DFT results

Formula, Space group, System, Functional, Remark, Result, measured
perovskite-type SrZrO3 with 1 Mg on the Zr sublattice and 1 vacancy on the O sublattice per 8 formula units, -, "lowest arrangement found, stress-free, space group P1, pseudocubic axes a ≤ b ≤ c", LDA, not checked against measurements, lattice parameter along the a axis 4.041 Å; length of lattice vector b 4.042 Å; c lattice parameter 4.048 Å; volume per formula unit 66.12 Å3; average inter-octahedral bond angle at the shared anions 154.9 degrees; greatest deviation of any interaxial angle from 90° 0.4 degrees, -
ZB Al0.75Sc0.25N containing 4.17% zinc and 4.17% hafnium (cation basis), -, "stress-free, one quasi-random Al32Sc12Hf2Zn2N48 cell", r²SCAN, not checked against measurements, cell parameter a 4.528 Å, -
polar orthorhombic (Pca21) ZrO2 with Sn on 6.25% of the cation sites, -, "(001) film at 0% biaxial strain, one quasi-random Zr30Sn2O64 cell", LDA, not checked against measurements, cell parameter a 5.217 Å; unit-cell dimension along the b axis 5.014 Å; c-axis lattice constant 5.032 Å, -
rutile-type TiO2 with 2 substitutional Al on the Ti sublattice and 1 vacancy on the O sublattice per 8-formula-unit cell, -, "lowest arrangement found, (101) film strained 50% of the way to the lattice of SnO2, space group P1, the ideal rutile cell's axes", GGA-PBEsol, not checked against measurements; the film keeps a shear from its dopants' order, lattice parameter along the a axis 4.640 Å; length of lattice vector b 4.659 Å; c lattice parameter 2.929 Å, -
beryllium telluride (BeTe), "F-43m, cubic", -, RPBE, -, unit-cell edge length a 5.720 Å, a = 5.61 Å (sphalerite)
planar-constrained hexagonal h-ZnO with 16.7% of the cations replaced by Na and 16.7% by Ga, -, "stress-free, one quasi-random Zn32Na8Ga8O48 cell", r2SCAN+rVV10, not checked against measurements, cell parameter a 3.472 Å; c-axis lattice constant 4.384 Å, -
"ZnO:Zr with compensating cation vacancies, layered hexagonal with the layers fixed flat, cation-site fractions 4.17% Zr and 4.17% vacant", -, "stress-free, one quasi-random Zn44Zr2O48 cell", r²SCAN, not checked against measurements, cell parameter a 3.432 Å; c-axis lattice constant 4.482 Å, -
planar-constrained hexagonal h-AlN with 16.7% of the cations replaced by Zn and 16.7% by Ge, -, "stress-free, one quasi-random Al32Zn8Ge8N48 cell", GGA-PBEsol, not checked against measurements, cell parameter a 3.312 Å; c-axis lattice constant 4.314 Å, -
"layered hexagonal (held flat) AlN with Y on 25% of the cation sites, with the dopants confined to every second basal plane", -, "stress-free, Al36Y12N48 cell", GGA-PBEsol, not checked against measurements, cell parameter a 3.566 Å; c-axis lattice constant 4.267 Å, -
rock-salt AlN co-doped with 4.17 at.% B and 4.17 at.% La (cation basis), -, "stress-free, one quasi-random Al44B2La2N48 cell", GGA-PBEsol, not checked against measurements, cell parameter a 4.131 Å, -
zinc blende GaN with Sr on 4.17% of the cation sites and Zr on 4.17% of the cation sites, -, "stress-free, one quasi-random Ga44Sr2Zr2N48 cell", GGA-PBEsol, not checked against measurements, cell parameter a 4.558 Å, -
ZB Al0.75Sc0.25N containing 4.17% magnesium and 4.17% silicon (cation basis), -, "stress-free, one quasi-random Al32Sc12Si2Mg2N48 cell", LDA, not checked against measurements, cell parameter a 4.461 Å, -
hafnium oxide (HfO2), "Pca2_1, orthorhombic", "polar orthorhombic structure, axes b < c < a", r²SCAN, -, unit-cell edge length a 5.237 Å; length of lattice vector b 5.026 Å; c lattice constant 5.052 Å, -
planar-constrained hexagonal h-AlN with 16.7% of the cations replaced by Be and 16.7% by Zr, -, "stress-free, one quasi-random Al32Be8Zr8N48 cell", GGA-PBEsol, not checked against measurements, cell parameter a 3.320 Å; c-axis lattice constant 4.325 Å, -
rock-salt AlN co-doped with 8.33 at.% Ca and 8.33 at.% Sn (cation basis), -, "stress-free, one quasi-random Al40Ca4Sn4N48 cell", r2SCAN+rVV10, not checked against measurements, cell parameter a 4.170 Å, -
Ca5Ti4O13 in the Ruddlesden-Popper structure, -, "stress-free, space group Cmc21, the ideal Ruddlesden-Popper cell's axes a ≤ b", r2SCAN+rVV10, -, lattice parameter along the a axis 3.819 Å; length of lattice vector b 3.819 Å; c lattice parameter 34.556 Å; volume per formula unit 252.00 Å3, -
rock-salt AlN co-doped with 6.25 at.% Mg and 2.08 at.% W (cation basis), -, "stress-free, one quasi-random Al44Mg3WN48 cell", LDA, not checked against measurements, cell parameter a 4.036 Å, -
Hf0.5Zr0.5O2 in the polar orthorhombic Pca2_1 structure with S substituted on 1.56% of the anion sites, -, "stress-free, one quasi-random Hf16Zr16O63S cell", HSE, not checked against measurements, cell parameter a 5.272 Å; unit-cell dimension along the b axis 5.065 Å; c-axis lattice constant 5.081 Å, -
polar Pca2₁ phase of HfO2 with 6.25 cat.% Ba and compensating vacancies on 3.12% of O sites, -, "(111) film at -2% biaxial strain, one quasi-random Hf30Ba2O62 cell", r²SCAN, not checked against measurements, cell parameter a 5.257 Å; unit-cell dimension along the b axis 4.994 Å; c-axis lattice constant 5.090 Å, -
rock-salt AlN co-doped with 8.33 at.% Sr and 8.33 at.% Zr (cation basis), -, "stress-free, one quasi-random Al40Sr4Zr4N48 cell", r²SCAN, not checked against measurements, cell parameter a 4.260 Å, -
perovskite-type BaZrO3 with 2 Na on the Ba sublattice and 1 vacancy on the O sublattice per 8 formula units, -, "lowest arrangement found, stress-free, space group Pmm2, pseudocubic axes a ≤ b ≤ c", r2SCAN+rVV10, not checked against measurements, lattice parameter along the a axis 4.161 Å; length of lattice vector b 4.163 Å; c lattice parameter 4.200 Å; volume per formula unit 72.77 Å3; average inter-octahedral bond angle at the shared anions 171.8 degrees, -
layered hexagonal (held flat) Al0.75Sc0.25N with O on 6.25% of the anion sites and compensating vacancies on 2.08% of the cation sites, -, "clamped to the wurtzite phase's (0001) plane at 0% biaxial strain, one quasi-random Al35Sc12N45O3 cell", LDA, not checked against measurements, cell parameter a 3.203 Å; c-axis lattice constant 4.394 Å, -
planar-constrained hexagonal h-ZnO with 25% of the cations replaced by Cd, -, "clamped to the wurtzite phase's (0001) plane at -3% biaxial strain, one quasi-random Zn36Cd12O48 cell", r²SCAN, not checked against measurements, cell parameter a 3.230 Å; c-axis lattice constant 5.740 Å, -
ZB GaN containing 8.33% strontium and 8.33% germanium (cation basis), -, "stress-free, one quasi-random Ga40Sr4Ge4N48 cell", r²SCAN, not checked against measurements, cell parameter a 4.577 Å, -
ZB GaN containing 4.17% strontium and 4.17% silicon (cation basis), -, "stress-free, one quasi-random Ga44Sr2Si2N48 cell", GGA-PBEsol, not checked against measurements, cell parameter a 4.525 Å, -
planar-constrained hexagonal h-GaN with 16.7% of the cations replaced by Mg and 16.7% by Hf, -, "clamped to the wurtzite phase's (0001) plane at 0% biaxial strain, one quasi-random Ga32Mg8Hf8N48 cell", r2SCAN+rVV10, not checked against measurements, cell parameter a 3.278 Å; c-axis lattice constant 4.875 Å, -
ZB GaN containing 8.33% calcium and 8.33% tin (cation basis), -, "stress-free, one quasi-random Ga40Ca4Sn4N48 cell", LDA, not checked against measurements, cell parameter a 4.550 Å, -
rock salt AlN with Be on 16.7% of the cation sites and Sn on 16.7% of the cation sites, -, "stress-free, one quasi-random Al32Be8Sn8N48 cell", r2SCAN+rVV10, not checked against measurements, cell parameter a 4.142 Å, -
polar Pca2₁ phase of Hf0.5Zr0.5O2 with 6.25 cat.% Tm and compensating vacancies on 1.56% of O sites, -, "stress-free, one quasi-random Hf15Zr15Tm2O63 cell", r²SCAN, not checked against measurements, cell parameter a 5.274 Å; unit-cell dimension along the b axis 5.064 Å; c-axis lattice constant 5.103 Å, -
polar orthorhombic (Pca21) Hf0.5Zr0.5O2 with La on 6.25% of the cation sites and Ta on 6.25% of the cation sites, -, "(001) film at +2% biaxial strain, one quasi-random Hf14Zr14La2Ta2O64 cell", r2SCAN+rVV10, not checked against measurements, cell parameter a 5.378 Å; unit-cell dimension along the b axis 5.180 Å; c-axis lattice constant 5.041 Å, -
polar Pca2₁ phase of Hf0.75Zr0.25O2 with 3.12 cat.% Si, -, "stress-free, one quasi-random Hf23Zr8SiO64 cell", r²SCAN, not checked against measurements, cell parameter a 5.277 Å; unit-cell dimension along the b axis 5.027 Å; c-axis lattice constant 5.056 Å, -
"Pca2_1 Hf0.5Zr0.5O2:(La,Gd) with 6.25% La and 6.25% Gd on the cation sublattice and 3.12% charge-compensating V_O on the O sublattice", -, "stress-free, one quasi-random Hf14Zr14La2Gd2O62 cell", LDA, not checked against measurements, cell parameter a 5.219 Å; unit-cell dimension along the b axis 5.056 Å; c-axis lattice constant 5.105 Å, -